DFT results

* 4H-SiC (space group P63mc), C on Si's site next to O on C's site, 4H polytype, charge +2, Cs symmetry: PBEsol at r2SCAN's lattice average C–C bond length over 3 bonds to the defect C 1.517 Å, average distance between the defect O atom and 3 neighboring Si atoms 1.844 Å